When In4As2NP in Cm (+1% uniaxial strain along [001]) is calculated with r²SCAN, the ΔE vs. the undeformed cell is 0.583 meV/atom and the applied uniaxial stress (σ > 0 for tension) is 0.794 GPa.
When monoclinic aluminum niobate in C2/m ((001)-plane biaxial strain: +1%) is calculated with PET-MAD-S 1.6+D3(BJ) (machine-learned potential), the ΔE vs. the undeformed cell is 2.797 meV/atom and the average in-plane stress (tensile positive) is 3.769 GPa.
We ran GGA-PBEsol on K2NiF4-type dicalcium silicate (uniaxial strain ε = +2.4% along [110]) and found that its ΔE vs. the undeformed cell is 5.147 meV/atom and its applied uniaxial stress (σ > 0 for tension) is 6.385 GPa.
We ran PET-MAD-S 1.6 (machine-learned potential) on LiInSSe in I212121 (+1.5% uniaxial strain along [100]) and found that its ΔE vs. the undeformed cell is 0.482 meV/atom and its applied uniaxial stress (σ > 0 for tension) is 0.419 GPa.
We ran r²SCAN on InAl3N4 in Pm (-2% biaxial strain in the (010) plane) and found that its ΔE vs. the undeformed cell is 11.58 meV/atom and its average in-plane stress (tensile positive) is -7.805 GPa.
When magnesium indium selenide (MgIn₂Se₄) in I-42m ((110)-plane biaxial strain: +1.6%) is calculated with r²SCAN, the ΔE vs. the undeformed cell is 3.177 meV/atom and the average in-plane stress (tensile positive) is 1.083 GPa.
We ran MACE-MPA-0 (machine-learned potential) on Pb₂CdSnSe₄ in R3m (uniaxial strain ε = -0.8% along [0001]) and found that its ΔE vs. the undeformed cell is 0.219 meV/atom and its applied uniaxial stress (σ > 0 for tension) is -0.312 GPa.
When Ga₃AlSb₄ in Amm2 ([001] axis strained by +2.4%, remaining dimensions unchanged) is calculated with GGA-PBEsol, the ΔE vs. the undeformed cell is 4.080 meV/atom and the applied uniaxial stress (σ > 0 for tension) is 1.807 GPa.
When 3R-tungsten disulfide ([11-20] axis strained by +3.6%, remaining dimensions unchanged) is calculated with r2SCAN+D3(BJ), the ΔE vs. the undeformed cell is 16.91 meV/atom and the applied uniaxial stress (σ > 0 for tension) is 8.139 GPa.
We ran PET-OMat-S (machine-learned potential) on InAlPAs in P3m1 ([1-100] axis strained by -4.5%, remaining dimensions unchanged) and found that its ΔE vs. the undeformed cell is 18.35 meV/atom and its applied uniaxial stress (σ > 0 for tension) is -5.329 GPa.
We ran r2SCAN+SOC on Ba₂ScO₃F in P4/nmm (uniaxial strain ε = -2.4% along [001]) and found that its ΔE vs. the undeformed cell is 3.342 meV/atom and its applied uniaxial stress (σ > 0 for tension) is -2.755 GPa.
When enargite (Cu₃AsS₄) ((100) plane strained biaxially by +1%, remaining dimensions unchanged) is calculated with MACE-MPA-0 (machine-learned potential), the ΔE vs. the undeformed cell is 1.632 meV/atom and the average in-plane stress (tensile positive) is 1.379 GPa.
When CoGa₂ in P4/mmm ((110)-plane biaxial strain: +1%) is calculated with MACE-MPA-0 (machine-learned potential), the ΔE vs. the undeformed cell is 1.913 meV/atom and the average in-plane stress (tensile positive) is 2.033 GPa.
When Sr₂Ru₄Ge₂AsP in Amm2 ((100)-plane biaxial strain: -1%) is calculated with MACE-MPA-0 (machine-learned potential), the ΔE vs. the undeformed cell is 2.032 meV/atom and the average in-plane stress (tensile positive) is -1.705 GPa.
We ran GFN1-xTB (tight binding) on gallium arsenide (GaAs) in P4₂/mnm ((001)-plane biaxial strain: +3.6%) and found that its ΔE vs. the undeformed cell is 18.51 meV/atom and its average in-plane stress (tensile positive) is 3.194 GPa.
We ran GGA-PBEsol on MgZn₃O₄ in P-4m2 ((001) plane strained biaxially by +3%, remaining dimensions unchanged) and found that its ΔE vs. the undeformed cell is 17.68 meV/atom and its average in-plane stress (tensile positive) is 7.772 GPa.